DFT results

[r2SCAN ΔSCF on r2SCAN+rVV10 geometries] bare Al(111) surface, N atom (in C2H6N; bonded to 2 C, and to 2 Al of the surface) of the adsorbed product of the step SiMe3* → SiMe2* + Me* (earlier: SiMe3(NMe2) dissociates at its bond to NMe2), at a coverage of 0.91/nm² (remark: its lab check passed, but had no case like this; the product may have lower forms): N 1s BE (vs. E_F, one-point calibration to experiment) = 398.85 eV
[PBEsol] a single Ir adatom on Si(110), with one H on each top Si atom, including any reaction with the surface (remark: the same calculation in r2SCAN+rVV10 missed its lab check; it reacts with the surface, and a lower structure may well be missing): single-atom adsorption strength relative to the gas-phase atom (higher = more strongly bound) = 6.65 eV
[r2SCAN] HfSiO4 in I41/amd, Ge on Hf's site, charge -2, atom: Si with 4 O at 1.60 to 1.64 Å, 3.0 Å from the defect: QTAIM atomic charge of Si in the ground state = 3.22 e, Bader charge difference Δq of Si (defective minus pristine crystal) = 0.01 e
[PBEsol ΔSCF on r2SCAN+rVV10 geometries] a-Si₃N₄ with 4.3 NH₂ sites and 4.3 NH sites per nm² of surface, C atom (bonded to 3 H and Al; one of 2 alike) of intact adsorbed AlMe2Cl, at a coverage of 0.86/nm² (remark: not checked against measurements; one small patch, and a learned potential made the glass; the surface is metastable, as it has a lower form): C 1s binding energy shift relative to C bonded to 3 H and Al in gas-phase AlMe2Cl = -2.84 eV
[r2SCAN + dilute-defect thermodynamics] Pt2Si in I4/mmm, Pt vacancy (remark: this method missed its lab check on diffusion in compounds): E_f^eff (300 °C, stoichiometric) = 1.16 eV, apparent defect formation energy at 300 °C, 0.2 at.% excess Pt = 1.74 eV, apparent defect formation energy at 300 °C, 0.2 at.% excess Si = 0.20 eV
[PBEsol + Landauer transport] hcp Ru(0001)/45.6 O atoms per nm²/hcp Ru(0001) junction, written bottom/top, parallel close-packed rows (remark: the same calculation in r2SCAN missed its lab check on sharp joins of pure metals; an idealized interface; its magnetic state is unsure; a lower structure may exist): specific resistance, ↑ spin channel only = 6.05 fΩ m², specific resistance of the spin-down channel = 6.05 fΩ m²
[transition-state theory on ωB97M-V//r2SCAN+rVV10] amorphous SiO₂ with 4.1×10¹⁴ OH/cm², tris(acetylacetonato)iridium adsorbed on a full inhibitor layer of (dimethylamino)trimethylsilane (bound by SiMe3(NMe2) + H* → SiC3H9* + C2H7N; 2.8 per nm²), supercell area 1.45 nm², p_gas = 10 Pa (remark: not checked against measurements; crowded by its periodic images; one patch of a glass that a learned potential made; the slab has a lower form; with estimated vibrations): log10(θ) at adsorption-desorption equilibrium for the intact molecule, 250 °C, reactions ignored = -6.3
[harmonic transition-state theory on optB88-vdW//rev-vdW-DF2] the reaction CH3OH* + O* → CH3O* + OH* on Mo(110) (remark: the same calculation in rev-vdW-DF2 missed its lab check on barriers): base-10 logarithm of the per-site reverse rate constant in s⁻¹ at 300 °C and unit coverages = 8.0
[PBEsol ΔSCF on r2SCAN+rVV10 geometries] gaseous tetraethoxohafnium (Hf(OEt)4), Hf atom (bonded to 4 O), isolated molecule (remark: its lab check passed, but lacked some of these elements; less sure for a transition metal in a compound): Hf 4f7/2 CLS relative to Hf coordinated to 4 Cl in an isolated HfCl₄ molecule = -2.85 eV
[HSE06 (partly with r2SCAN force constants) + T-matrix and Boltzmann transport] GaAs, point defect La_Ga, charge q = 0, with off-site relaxation of La, n_def = 1×10²⁰ cm⁻³ (remark: the same calculation in r2SCAN missed its lab check; from a small supercell, whose images affect the defect strongly; rough, as an atom is too loosely held to be harmonic): κ_L at 200 K = 21.5 W m-1 K-1, κ_L at 400 K = 14.4 W m-1 K-1, κ_L at 600 K = 10.9 W m-1 K-1
[B3LYP-D4/C-PCM] third transition state in the aqueous cleavage of the Si-N bond of Si(NH2)2(OH)-NHSiH3 (a cluster model of silicon nitride) by water (helped by H2PO4⁻), 3 further explicit waters, etchant at 1 mol/L, associative path; at this point: Si-O forms: Si-N bond distance (bond to the leaving group) = 1.735 Å, imaginary frequency (absolute value) = 77 cm-1, interatomic distance r(Si-O) for the developing bond = 2.637 Å, angle between the forming bond and the leaving-group bond = 175 °
[r2SCAN+rVV10] monoclinic (P21/c) Hf0.5Zr0.5O2 with Y on 6.25% of the cation sites and Ta on 6.25% of the cation sites, clamped to the polar phase's (001) plane at -2% biaxial strain, in its own lowest orientation, one quasi-random Hf14Zr14Y2Ta2O64 cell (remark: not checked against measurements): minimum pseudocubic lattice parameter = 4.949 Å, median of the three pseudocubic lattice parameters = 5.150 Å, largest pseudocubic lattice parameter = 5.354 Å